| Compound | Theory | Remark | E_a from the adsorbed reactant [eV] |
|---|---|---|---|
| reaction MoHCp(CO)* → MoH(CO)* + (Cp)* on Mo(110) | rev-vdW-DF2 | this method missed its lab check; the barrier may be too low, as DFT didn't follow the whole path; a much lower path may exist | 1.60 |